At the r²SCAN level, Ba2Cu3GaSn4 [No. 115] shows a magnitude of the Ga quadrupole coupling constant of 17.4 MHz and a highest ν_NQR(Ga) of 8.71 MHz.

According to r²SCAN, LiCaTa2O6F [Imma] has a magnitude of the Ca quadrupole coupling constant of 2.25 MHz, a highest ν_NQR(Ca) of 0.480 MHz, a zz component of the F electric-field-gradient tensor in its principal axis system of -0.54 ×10²¹ V/m² and an EFG asymmetry parameter η at the F site of 0.94.

At the r2SCAN+rVV10 level, Cs2Mg(SCN)4·2H2O [No. 15] shows a magnitude of the Mg quadrupole coupling constant of 4.27 MHz, a highest ν_NQR(Mg) of 1.20 MHz, a zz component of the O electric-field-gradient tensor in its principal axis system of -15.2 ×10²¹ V/m², an EFG asymmetry parameter η at the O site of 0.77, a magnitude of the O quadrupole coupling constant of 9.40 MHz and a highest ν_NQR(O) of 2.58 MHz.

According to r²SCAN, NbSnZr2 [No. 123] has a magnitude of the Nb quadrupole coupling constant of 23.2 MHz, a highest ν_NQR(Nb) of 3.87 MHz, a zz component of the Sn electric-field-gradient tensor in its principal axis system of 1.32 ×10²¹ V/m² and an EFG asymmetry parameter η at the Sn site of 0.00.

According to r²SCAN, GaRh2Y [No. 123] has a magnitude of the Ga quadrupole coupling constant of 11.4 MHz and a highest ν_NQR(Ga) of 5.72 MHz.

According to r²SCAN, AlLuPt [No. 62] has a magnitude of the Al quadrupole coupling constant of 4.33 MHz and a highest ν_NQR(Al) of 1.16 MHz.

At the r2SCAN+rVV10 level, Cs3Rb3Te2Se4 [P-62m] shows a magnitude of the Rb quadrupole coupling constant of 5.54 MHz, a highest ν_NQR(Rb) of 3.03 MHz, a zz component of the Te electric-field-gradient tensor in its principal axis system of 86.0 ×10²¹ V/m², an EFG asymmetry parameter η at the Te site of 0.00, a zz component of the Se electric-field-gradient tensor in its principal axis system of 62.1 ×10²¹ V/m² and an EFG asymmetry parameter η at the Se site of 0.00.

At the r²SCAN level, CaCuLaRh [No. 38] shows a magnitude of the La quadrupole coupling constant of 16.4 MHz, a highest ν_NQR(La) of 3.50 MHz, a zz component of the Rh electric-field-gradient tensor in its principal axis system of -10.2 ×10²¹ V/m², an EFG asymmetry parameter η at the Rh site of 0.06, a zz component of the Cu electric-field-gradient tensor in its principal axis system of 4.55 ×10²¹ V/m² and an EFG asymmetry parameter η at the Cu site of 0.99.

According to r²SCAN, CsMg2Rb3Sn2 [No. 6] has a magnitude of the Mg quadrupole coupling constant of 19.4 MHz and a highest ν_NQR(Mg) of 5.82 MHz.

At the r²SCAN level, CrAu6Ga [Fmmm] shows a magnitude of the Ga quadrupole coupling constant of 7.57 MHz and a highest ν_NQR(Ga) of 4.36 MHz.

At the r²SCAN level, ordered Ta0.5Nb0.5O2 [No. 13] shows a magnitude of the Nb quadrupole coupling constant of 65.6 MHz and a highest ν_NQR(Nb) of 10.9 MHz.

At the r2SCAN+U+rVV10 level, double perovskite AgBr6CrCs2 shows a magnitude of the Br quadrupole coupling constant of 246 MHz and a highest ν_NQR(Br) of 123 MHz.